Simulation summary

At the DFT-PBEsol level, CaHf2Ir2 in I4/mmm shows a bulk modulus of 132 GPa.
At the DFT-PBEsol level, MgLaZn2In in I-4m2 shows a bulk modulus of 65 GPa.
At the PET-MAD-S 1.6 (machine-learned potential) level, Ti3MoSi2 in P4/mmm shows a bulk modulus of 144 GPa.
According to PET-OMAD-S (machine-learned potential), Ge13C in I-4m2 has a bulk modulus of 73 GPa.
According to PET-MAD-S 1.6 (machine-learned potential), KNaCaSn in F-43m has a bulk modulus of 23 GPa.
At the PET-MAD-S 1.6 (machine-learned potential) level, LaCuSn in P63mc (remark: doubtful: it relaxed to a cell whose proportions differ from the given one's by over 8%) shows a bulk modulus of 65 GPa.
At the DFT-PBEsol level, Zn5Se2Te3 in I-4m2 shows a bulk modulus of 55 GPa.
According to DFT-PBEsol, LaAgAu3In in R3m has a bulk modulus of 110 GPa.